Computed values

Task: estimate the SevenNet-0 (machine-learned potential) result for BrIORb₄ (I4mm) (remark: without LO-TO splitting).
Answer: highest zone-center phonon 200 cm⁻¹